[an independent-particle absorption spectrum (r²SCAN+rVV10, shifted to HSE06's gap)] monoclinic K₃NaAu₂As₂ (potassium sodium gold arsenide) in P2₁/m, #11, gap: HSE06, wavelength: 1550, thickness: 500: theoretical absorption onset relative to the band gap = 0.37 eV, polarization anisotropy of the absorption onset = 0.58 eV, linear absorption coefficient at a wavelength of 1550 nm = 0.00 per μm, theoretical maximum solar cell efficiency for a film 500 nm thick = 23.8 %, refractive index at a wavelength of 1550 nm = 2.91, birefringence at 1550 nm = 0.869
[an independent-particle absorption spectrum (r²SCAN+rVV10, shifted to G0W0's gap)] orthorhombic BaNb₂Te₄ (barium niobium telluride) in Pmm2, #25: theoretical absorption onset relative to the band gap = 0.47 eV
[an independent-particle absorption spectrum (r²SCAN, shifted to HSE06's gap)] monoclinic Ge₂ICl₃ in Pm, #6, gap: HSE06, wavelength: 589, thickness: 500: theoretical absorption onset relative to the band gap = 0.08 eV, birefringence at 589 nm = 0.896
[an independent-particle absorption spectrum (r²SCAN, shifted to HSE06's gap)] orthorhombic Ba₂NiO₃ (barium nickel oxide) in Immm, #71, gap: HSE06, wavelength: 589, thickness: 500: theoretical absorption onset relative to the band gap = 0.83 eV, refractive index at a wavelength of 589 nm = 2.17, birefringence at 589 nm = 0.111
[r2SCAN meta-GGA] cubic RhSbTe in P2₁3, #198, gap: own, wavelength: 589, thickness: 500: theoretical absorption onset relative to the band gap = 0.26 eV, theoretical Kane energy E_P of the lowest direct interband transition = 0.32 eV, polarization anisotropy of the absorption onset = 0.00 eV, linear absorption coefficient at a wavelength of 589 nm = 60.67 per μm, theoretical maximum solar cell efficiency for a film 500 nm thick = 13.4 %, refractive index at a wavelength of 589 nm = 5.30
[an independent-particle absorption spectrum (r²SCAN, shifted to HSE06's gap)] trigonal CaZn₂P₂ (calcium zinc phosphide) in P3̄m1, #164, gap: HSE06, wavelength: 589, thickness: 500: theoretical absorption onset relative to the band gap = 1.10 eV, polarization anisotropy of the absorption onset = 0.18 eV, linear absorption coefficient at a wavelength of 589 nm = 0.11 per μm, theoretical maximum solar cell efficiency for a film 500 nm thick = 7.6 %, refractive index at a wavelength of 589 nm = 3.38, birefringence at 589 nm = 0.015
[an independent-particle absorption spectrum (PBE, shifted to HSE06's gap)] orthorhombic BSeF in Amm2, #38, gap: HSE06, wavelength: 589, thickness: 500: theoretical absorption onset relative to the band gap = 0.17 eV, polarization anisotropy of the absorption onset = 2.22 eV, linear absorption coefficient at a wavelength of 589 nm = 0.00 per μm, theoretical maximum solar cell efficiency for a film 500 nm thick = 0.5 %
[an independent-particle absorption spectrum (r²SCAN, shifted to HSE06's gap)] monoclinic NbOBrCl in C2, #5, gap: HSE06, wavelength: 496, thickness: 500: theoretical absorption onset relative to the band gap = 0.24 eV, refractive index at a wavelength of 496 nm = 2.49, birefringence at 496 nm = 0.783
[r²SCAN+D4] monoclinic SbSI in C2/m, #12, gap: own, wavelength: 589, thickness: 500: theoretical absorption onset relative to the band gap = 0.22 eV, theoretical Kane energy E_P of the lowest direct interband transition = 2.35 eV, polarization anisotropy of the absorption onset = 0.20 eV, linear absorption coefficient at a wavelength of 589 nm = 5.60 per μm, theoretical maximum solar cell efficiency for a film 500 nm thick = 21.5 %, refractive index at a wavelength of 589 nm = 4.11 [experimental value: SbSI (phase not stated): refractive index = 3.2 (single crystal, middle principal value, typical value)]
[an independent-particle absorption spectrum (r²SCAN, shifted to LDA's gap)] Ba2ZnH6 in Fm-3m, gap: own, wavelength: 589, thickness: 500: theoretical absorption onset relative to the band gap = 0.26 eV, polarization anisotropy of the absorption onset = 0.00 eV, linear absorption coefficient at a wavelength of 589 nm = 4.10 per μm, theoretical maximum solar cell efficiency for a film 500 nm thick = 23.2 %
[an independent-particle absorption spectrum (r²SCAN, shifted to HSE06's gap)] monoclinic LiYSe₂ (lithium yttrium selenide) in Cm, #8, gap: HSE06, wavelength: 589, thickness: 500: theoretical absorption onset relative to the band gap = 1.68 eV, refractive index at a wavelength of 589 nm = 2.65, birefringence at 589 nm = 0.092
[an independent-particle absorption spectrum (r²SCAN+rVV10, shifted to G0W0's gap)] AlOCl in Pca21: theoretical absorption onset relative to the band gap = 0.14 eV
[an independent-particle absorption spectrum (r²SCAN, shifted to HSE06's gap)] monoclinic Na₃TaO₄ (sodium tantalum oxide) in C2/m, #12, gap: HSE06, wavelength: 589, thickness: 500: theoretical absorption onset relative to the band gap = 0.08 eV, refractive index at a wavelength of 589 nm = 1.71, birefringence at 589 nm = 0.016
[an independent-particle absorption spectrum (r²SCAN, shifted to G0W0's gap)] triclinic InSn₂F₅ (indium tin fluoride) in P1̄, #2, gap: G0W0, wavelength: 589, thickness: 500: theoretical absorption onset relative to the band gap = 0.28 eV, refractive index at a wavelength of 589 nm = 1.82, birefringence at 589 nm = 0.101
[an independent-particle absorption spectrum (r²SCAN+rVV10, shifted to HSE06's gap)] orthorhombic SrCaTi₂O₆ (strontium calcium titanium oxide) in Pmc2₁, #26, gap: HSE06, wavelength: 589, thickness: 500: theoretical absorption onset relative to the band gap = 0.22 eV, refractive index at a wavelength of 589 nm = 2.29, birefringence at 589 nm = 0.023
[r2SCAN meta-GGA] orthorhombic BaCaSi (barium calcium silicide) in Pnma, #62, gap: own, wavelength: 589, thickness: 500: theoretical absorption onset relative to the band gap = 0.03 eV, theoretical Kane energy E_P of the lowest direct interband transition = 0.90 eV, polarization anisotropy of the absorption onset = 0.41 eV, linear absorption coefficient at a wavelength of 589 nm = 42.19 per μm, theoretical maximum solar cell efficiency for a film 500 nm thick = 18.5 %, refractive index at a wavelength of 589 nm = 3.63
[an independent-particle absorption spectrum (r²SCAN+rVV10, shifted to HSE06's gap)] triclinic SiBr₂Cl₄ in P1, #1, gap: HSE06, wavelength: 360, thickness: 500: theoretical absorption onset relative to the band gap = 0.01 eV, linear absorption coefficient at a wavelength of 360 nm = 0.14 per μm, theoretical maximum solar cell efficiency for a film 500 nm thick = 16.6 %
[an independent-particle absorption spectrum (r²SCAN+rVV10, shifted to HSE06's gap)] monoclinic Sb₂As₂Se₅I₂ in C2, #5, gap: HSE06, wavelength: 589, thickness: 500: theoretical absorption onset relative to the band gap = 0.22 eV, polarization anisotropy of the absorption onset = 0.40 eV, linear absorption coefficient at a wavelength of 589 nm = 2.59 per μm, theoretical maximum solar cell efficiency for a film 500 nm thick = 22.4 %, refractive index at a wavelength of 589 nm = 3.84, birefringence at 589 nm = 0.690
[an independent-particle absorption spectrum (r²SCAN, shifted to HSE06's gap)] K3CuAu2As2 in C2/m, gap: HSE06, wavelength: 589, thickness: 500: theoretical absorption onset relative to the band gap = 0.13 eV, refractive index at a wavelength of 589 nm = 3.59, birefringence at 589 nm = 1.075
[an independent-particle absorption spectrum (r²SCAN, shifted to HSE06's gap)] rhombohedral KSb(BO₃)₂ in R3̄, #148, gap: HSE06, wavelength: 589, thickness: 500: theoretical absorption onset relative to the band gap = 0.56 eV, refractive index at a wavelength of 589 nm = 1.67, birefringence at 589 nm = 0.089
[an independent-particle absorption spectrum (r²SCAN, shifted to HSE06's gap)] monoclinic LiMg₄GaP₄ (lithium magnesium gallium phosphide) in C2/m, #12, gap: HSE06, wavelength: 589, thickness: 500: theoretical absorption onset relative to the band gap = 0.92 eV, refractive index at a wavelength of 589 nm = 3.14, birefringence at 589 nm = 0.162
[an independent-particle absorption spectrum (r²SCAN, shifted to HSE06's gap)] NaLi2H3 in Immm, gap: HSE06, wavelength: 589, thickness: 500: theoretical absorption onset relative to the band gap = 0.96 eV, refractive index at a wavelength of 589 nm = 1.82, birefringence at 589 nm = 0.033
[an independent-particle absorption spectrum (r²SCAN+rVV10, shifted to G0W0's gap)] monoclinic TeBr₂Cl₂ in P2/c, #13, gap: G0W0, wavelength: 589, thickness: 500: theoretical absorption onset relative to the band gap = 0.03 eV, refractive index at a wavelength of 589 nm = 2.31, birefringence at 589 nm = 0.303
[r2SCAN meta-GGA] Li3Bi2ScS6 in P-3m1, gap: own, wavelength: 589, thickness: 500: theoretical absorption onset relative to the band gap = 0.64 eV, theoretical Kane energy E_P of the lowest direct interband transition = 0.78 eV